Simulation summary

Mo(110)-(2×1) with 0.5 ML of O in threefold hollow sites, surface Mo atom (bonded to O and 10 Mo, and to O of the adsorbate; 1.1 Å below the adsorbate-free surface's top heavy atom; one of 3 alike) beside reacted Ti(OiPr)4 (split into C9H21O3Ti (on Mo and O) and C3H7O (on Mo)), coverage 0.55 per nm² by PBEsol ΔSCF on r2SCAN+rVV10 geometries (remark: its lab check passed, but had no case like this; other products may be lower) => EB(Mo 3d5/2) (EF = 0, calibrated to one experimental line) 228.16 eV, Mo 3d5/2 chemical shift referenced to the substrate's own Mo 3d5/2 line 0.27 eV